When an O atom (bonded to 2 In, 1 Ga and 1 Zn; 2.06 Å from the defect) at an O vacancy with one H 4.2 Å away (charge -1; as H on metal; the missing O was bonded to 2 In, 1 Ga and 1 Zn; the metals nearest to the vacant site are In at 1.6 Å, In at 2.0 Å, Zn at 2.2 Å, Ga at 3.3 Å and Ga at 3.4 Å) in amorphous InGaZnO4 is calculated with LAK on r2SCAN geometries (remark: such values missed their lab check; a learned potential made the glass; metals trap two of the electrons, and in HSE06 such forms are almost never as stable as charge +1), the C_Q(¹⁷O) is 1.77 MHz.